DFT results

Ta3W2CN4 [P3m1] / PET-OMat-S (machine-learned potential) / lowest optical phonon frequency at Γ (imaginary shown as negative) 72.55 cm^-1
C18H10Cl2O2S2 [P-1], -1.2% uniaxial strain along [100] / r2SCAN+D3(BJ) / lowest optical phonon frequency at Γ (imaginary shown as negative) 57.27 cm^-1
Ge3Sn2SeTe4 [Imm2] / PET-MAD-S 1.6 (machine-learned potential) / lowest optical phonon frequency at Γ (imaginary shown as negative) -111.3 cm^-1
RbNCO [R3m] / DFT-HSE06 / lowest optical phonon frequency at Γ (imaginary shown as negative) 97.53 cm^-1
Ta2TiSiC4 [P3m1] / PET-MAD-S 1.6 (machine-learned potential) / lowest optical phonon frequency at Γ (imaginary shown as negative) 91.23 cm^-1
C18H10S2 [P21/c] / HSE06+D3(BJ) / lowest optical phonon frequency at Γ (imaginary shown as negative) 49.24 cm^-1
Bi4Sb2Te9 [Cm] / PET-OMat-S+D3(BJ) (machine-learned potential) / lowest optical phonon frequency at Γ (imaginary shown as negative) 32.87 cm^-1
Ta8Mo [I4/mmm] / DFT-r2SCAN / lowest optical phonon frequency at Γ (imaginary shown as negative) 77.33 cm^-1
TaWCo3Al3 [Pmm2] / DFT-PBEsol / lowest optical phonon frequency at Γ (imaginary shown as negative) -28.12 cm^-1
RePd5Sn [P4/mmm] / PET-OMat-S (machine-learned potential) / lowest optical phonon frequency at Γ (imaginary shown as negative) 99.69 cm^-1
Nb2Ta3Mo4 [P-3m1] / DFT-PBEsol / lowest optical phonon frequency at Γ (imaginary shown as negative) 105.4 cm^-1
CsNa2P [R-3m] / DFT-PBEsol / lowest optical phonon frequency at Γ (imaginary shown as negative) 34.04 cm^-1